DFT results

formula; symmetry; functional; result
HgCd3Te4; I-42m; HSEsol; volume 33.9 Å³ per atom
Rb2AgNbSe4; Fddd; DD-RSH-CAM with spin-orbit coupling; theoretical band gap 3.43 eV